actinium oxyfluoride [F-43m, #216]; hybrid DFT (HSE06); theoretical E_g 5.72 eV
Ba3Cd2Zn4O9 [C2/m]; hybrid DFT (HSE06); theoretical E_g 2.52 eV
RuAsSe [P21/c]; DFT (r2SCAN); theoretical E_g 1.10 eV
Ba5O11W2 [Immm, #71]; hybrid DFT (HSE06); theoretical E_g 4.03 eV
aluminum antimonate [I41md, #109]; hybrid DFT (HSE06); theoretical E_g 3.52 eV
As4PaU [P21/m, #11]; DFT (r2SCAN); theoretical E_g 0.00 eV
AlAsO6Sr2 [Fm-3m, #225]; evGW0; theoretical E_g 4.58 eV
ErAlB4 [Pbam]; BEEF-vdW (remark: 4f levels left out); theoretical E_g 0.00 eV